First-principles data

Sr₂CuSb₂O₈ (C2/m), keeping the Sr₂CuP₂O₈ lattice by DFT-PBEsol (remark: doubtful: two programs disagree under PBEsol) -> net magnetization 0.08 μ_B/atom
B₄P₃As (R3m) by GFN1-xTB (tight binding) -> Hill-averaged shear modulus GH 133.7 GPa, modulus of elasticity (Hill average) 314.1 GPa, C11 354.7 GPa, C12 72.64 GPa, C13 56.25 GPa, C33 369.9 GPa
CdSb₂ (P3̄m1) by DFT-r2SCAN -> atomic volume 28.2 Å³/atom
YSc₂Al₂N₅ (R3m), under biaxial strain of -1% in the (0001) plane by DFT-r2SCAN -> energy difference ΔE with respect to the unstrained lattice 3.699 meV per atom, half-trace of the in-plane stress tensor (compression negative) -5.280 GPa
ordered CoAl₀.₅In₀.₅ (P3̄m1), keeping the Rh₂AlIn lattice by DFT-PBEsol -> net magnetization 0.15 μ_B/atom
UNi4Al (F-43m), +3% biaxial strain in the (001) plane, other dimensions held by DFT-r2SCAN -> electronic DOS in a window of about ±0.2 eV centered on the Fermi energy 1.362 states/eV per atom, energy difference ΔE with respect to the unstrained lattice 27.90 meV per atom, half-trace of the in-plane stress tensor (compression negative) 10.39 GPa
Pt₂Ni (Immm), non-spin-polarized by RPA@PBEsol (remark: doubtful: it includes the strain energy of another functional's geometry) -> energy with respect to the ferromagnetically initialized state 141.3 meV per Ni atom
ordered Rb₀.₅K₀.₅O₃ (C2/m) by RPA@r²SCAN -> heat of formation -0.69 eV atom⁻¹
CsHN₂MoO₉ (P2₁/c) by PET-OMat-S (machine-learned potential) -> atomic volume 18.2 Å³/atom
Cu2HgPbS2Te2 (Fmm2), on the lattice of Cu2HgGeS2Te2 by optB88-vdW -> electronic DOS in a window of about ±0.2 eV centered on the Fermi energy 0.218 states/eV per atom
IrCu4Ag4 (I4/mmm) by PET-OMat-S (machine-learned potential) (remark: without LO-TO splitting) -> highest-frequency Γ mode without LO–TO splitting 202 cm-1
BaSr₃Zr₄O₁₂ (P4̄2m), under biaxial strain of +1% in the (001) plane by DFT-r2SCAN -> atomic volume 14.4 Å³/atom